* hexagonal Tl₃AsO₄ (space group P6₃, no. 173): DFT (PBEsol) (remark: without LO-TO splitting) highest optical phonon frequency at Γ 772 1/cm
* monoclinic ordered Cs₀.₇₅Rb₁.₂₅Se (space group Pm, no. 6), on the lattice of Cs3Rb5Te4: HSE06 hybrid DFT theoretical lowest direct band-gap energy E_dir 2.215 eV